Simulation summary

At the TPSS level, cubic boron nitride (under uniaxial strain of +1.2% in the [110] direction) shows a hole mass (harmonic mean over directions) of 0.573 m_e, an energy relative to the unstrained cell of 2.190 meV/atom and a uniaxial stress, positive in tension of 10.22 GPa.
In experiments on SiC (α (hexagonal), P63mc), the band gap is 3.1 eV. At the r²SCAN+rVV10 level, SiC (silicon carbide) (P-6m2, hexagonal) shows a theoretical band gap of 2.07 eV.